DFT results

Compound	Space group	Case	Functional	Remark	Result	expt.
delta′-NbN	-	-	r²SCAN	-	lattice parameter a 2.970 angstrom; c-axis lattice parameter 5.579 angstrom; ρ 8.330 g/cm3; average nearest-neighbor distance ⟨d_NN⟩ 2.210 angstrom; mean Nb–neighbor distance (6 nearest neighbors) 2.210 angstrom	a = 2.967, c = 5.547 Å (δ', anti-NiAs type); NbN (cubic, Fm-3m): density = 8.47 g/cm³ (298 K)
SrAu3Si2(100) slab	C2/m	14.6 Å film	rev-vdW-DF2	-	calculated energy gap 0.00 eV	-
HgAlSCl(11-20) slab	P3m1	9.1 Å film	r²SCAN+D3(BJ)-ATM	-	E_vac − E_VBM 5.41 eV	-
Mn4FePtNi4(110) slab	P4/m	18.8 Å film	GGA-PBEsol	-	calculated energy gap 0.00 eV	-
CuTa2O6(100) slab	Imm2	11.3 Å film	HSEsol	-	calculated energy gap 2.85 eV	bulk CuTa2O6 (phase not stated): band gap = 2.4 eV (approximate)
NbW	Amm2	-	SevenNet-l3i5 (machine-learned potential)	-	E_form -0.08 eV/atom	-
Pd8CuGe2(001) slab	Immm	17.2 Å film	r²SCAN	-	density of states within about 0.2 eV of the Fermi energy 0.440 states/eV per atom	-
Cu3O2F2	P21/c	(010) surface, 9.0 Å film	HSE06	doubtful: two programs disagree under PBEsol	largest on-site spin moment 0.776 μB	-
WMoCuAl5	P4/mmm	Ti at the W position, 1 in 4	r²SCAN	-	lattice parameter a 3.754 angstrom; c-axis lattice parameter 8.264 angstrom; mean dopant–neighbour distance over the 12 closest atoms 2.706 angstrom; volumetric strain based on volume per atom 0.519 %	-
FeSi2	P4/mmm	As substituting for Si, 1 in 16	HISS	doubtful: the cells may be in different spin or electronic states, so their differences needn't come from the stated change	density of states within about 0.4 eV of the Fermi energy 0.090 states/eV per atom	-
HfSnS3Te	P3m1	Cl substituting for S (site 1 of 3), 1 in 12	rVV10	-	substitutional energy 0.09 eV	-
Ba2CuN2	I4/mmm	-	LDA	-	density of states within about 0.4 eV of the Fermi energy 0.568 states/eV per atom	-